Al3PdLa3Si2 (P31m), substitutional tin impurity at the silicon site (Sn_Si), substitution level 1/12 | PBEsol | average DOS within approximately ±0.4 eV of the Fermi level: 0.490 states/eV per atom
Zn2Ni3La (P6/mmm), neutral lanthanum vacancy (V_La), 36-atom simulation cell | MS-B86bl | average DOS within approximately ±0.4 eV of the Fermi level: 0.520 states/eV per atom
Ag3AsO4 (P-43n), Ta substituting for As, 12.5% Ta | PBEsol | average DOS within approximately ±0.4 eV of the Fermi level: 0.310 states/eV per atom
Mg2ZnSb2 (P3m1), Cd substituting for Zn, 1 in 9 | PBEsol | average DOS within approximately ±0.4 eV of the Fermi level: 0.138 states/eV per atom
YB (R-3m) | SG4 | average DOS within approximately ±0.4 eV of the Fermi level: 0.732 states/eV per atom
AlIn2Sc5 (Fmmm), substitutional silicon impurity at the aluminum site (Si_Al), substitution level 1/4 | HSE06 | average DOS within approximately ±0.4 eV of the Fermi level: 0.771 states/eV per atom
AlZr3N2 (P6_3/mmc), substitutional tin impurity at the zirconium site (Sn_Zr) (6-fold site), substitution level 1/24 | PBEsol (remark: doubtful: the cell's symmetry or starting geometry may have kept it from a lower structure) | average DOS within approximately ±0.4 eV of the Fermi level: 0.455 states/eV per atom
Pd2ZrSb (P6_3/mmc), substitutional gallium impurity at the antimony site (Ga_Sb), substitution level 1/8 | PBEsol | average DOS within approximately ±0.4 eV of the Fermi level: 0.542 states/eV per atom
PdMoTa2 (P4/mmm) | r2SCAN+rVV10 | average DOS within approximately ±0.4 eV of the Fermi level: 0.767 states/eV per atom
inverse perovskite PbYb3O | HSE06 | average DOS within approximately ±0.4 eV of the Fermi level: 0.043 states/eV per atom
Rh4TiLa2Si3 (C222), substitutional zinc impurity at the silicon site (Zn_Si) (4-fold site), substitution level 1/9 | SOGGA | average DOS within approximately ±0.4 eV of the Fermi level: 0.715 states/eV per atom
Pt3Ni5 (Cmmm), Pd substituting for Pt (next to 8 Ni and 4 Pt), 1 in 12 | PBEsol | average DOS within approximately ±0.4 eV of the Fermi level: 1.509 states/eV per atom | electron spin polarization in an energy window around EF: -44.00 % | net spin magnetization integrated over the cell: 17.43 Bohr magnetons | largest atomic spin magnetic moment: 0.716 Bohr magnetons
A15 Nb3Te, substitutional selenium impurity at the tellurium site (Se_Te), 6.25% Se substitution | PBEsol | average DOS within approximately ±0.4 eV of the Fermi level: 0.533 states/eV per atom
Pt2Zr2Sr (I4/mmm), neutral platinum self-interstitial (Pt_i), 25-atom simulation cell | optB88-vdW | average DOS within approximately ±0.4 eV of the Fermi level: 0.567 states/eV per atom
Zr6NO2 (Pnnm), neutral O vacancy, 36-atom cell | HSE06 | average DOS within approximately ±0.4 eV of the Fermi level: 0.393 states/eV per atom
W8Nb (I4/mmm) | PBEsol | average DOS within approximately ±0.4 eV of the Fermi level: 0.426 states/eV per atom
Hf3Si2 (P4/mbm), substitutional germanium impurity at the silicon site (Ge_Si), substitution level 1/12 | HSE06 | average DOS within approximately ±0.4 eV of the Fermi level: 0.506 states/eV per atom
Ni8Fe4Y (C2/m), neutral nickel vacancy (V_Ni) (10-fold site), 26-atom simulation cell | HSE06 | average DOS within approximately ±0.4 eV of the Fermi level: 0.232 states/eV per atom | electron spin polarization in an energy window around EF: 5.06 % | net spin magnetization integrated over the cell: 34.56 Bohr magnetons | largest atomic spin magnetic moment: 3.294 Bohr magnetons
In4Ag3Ba (P4/mmm), neutral indium vacancy (V_In), 32-atom simulation cell | r2SCAN | average DOS within approximately ±0.4 eV of the Fermi level: 0.430 states/eV per atom
In3Y5 (C2/c) | PBEsol (remark: doubtful: the average over energy may be far from the value at the Fermi level itself, and can even change the other way) | average DOS within approximately ±0.4 eV of the Fermi level: 0.995 states/eV per atom
Ga3Bi2SbSe6Te3 (P31m) | r2SCAN+D3(BJ) | average DOS within approximately ±0.4 eV of the Fermi level: 0.089 states/eV per atom
AlZr2Sc (P4/mmm) | HSE06 | average DOS within approximately ±0.4 eV of the Fermi level: 0.815 states/eV per atom
CuAu2Ti (P4/mmm), substitutional mercury impurity at the gold site (Hg_Au), substitution level 1/16 | BEEF-vdW | average DOS within approximately ±0.4 eV of the Fermi level: 0.650 states/eV per atom | electron spin polarization in an energy window around EF: 12.67 % | net spin magnetization integrated over the cell: 6.855 Bohr magnetons | largest atomic spin magnetic moment: 0.647 Bohr magnetons
ZnPd3Y2Si4 (P-4m2), substitutional copper impurity at the palladium site (Cu_Pd) (5-fold site), substitution level 1/12 | PBEsol | average DOS within approximately ±0.4 eV of the Fermi level: 0.335 states/eV per atom
SnGa2ZnSr (Imm2), neutral gallium vacancy (V_Ga) (5-fold site), 25-atom simulation cell | r2SCAN+rVV10 | average DOS within approximately ±0.4 eV of the Fermi level: 0.291 states/eV per atom
HfAsP (P4/nmm) | SCAN+rVV10 | average DOS within approximately ±0.4 eV of the Fermi level: 0.306 states/eV per atom
GaMgCa6 (I4/mmm), neutral calcium self-interstitial (Ca_i), 32-atom simulation cell | HSE06 (remark: doubtful: a label or description may not fit the structure that was computed) | average DOS within approximately ±0.4 eV of the Fermi level: 0.696 states/eV per atom
ZnScGe (P6_3/mmc) | LDA | average DOS within approximately ±0.4 eV of the Fermi level: 0.249 states/eV per atom
BiInTi6 (Amm2) | r2SCAN | average DOS within approximately ±0.4 eV of the Fermi level: 1.189 states/eV per atom
SnTi2Mg (P4/mmm), substitutional indium impurity at the magnesium site (In_Mg), substitution level 1/8 | LDA | average DOS within approximately ±0.4 eV of the Fermi level: 1.040 states/eV per atom
ordered Hf0.75Zr0.25N (P-6m2), substitutional carbon impurity at the nitrogen site (C_N) (next to 6 Hf), substitution level 1/16 | v2-sregTM | average DOS within approximately ±0.4 eV of the Fermi level: 0.247 states/eV per atom
Sc4AgCu (P4/mmm), Au substituting for Cu, 1 in 4 | PBEsol | average DOS within approximately ±0.4 eV of the Fermi level: 1.291 states/eV per atom | electron spin polarization in an energy window around EF: 6.91 % | net spin magnetization integrated over the cell: 6.877 Bohr magnetons | largest atomic spin magnetic moment: 0.328 Bohr magnetons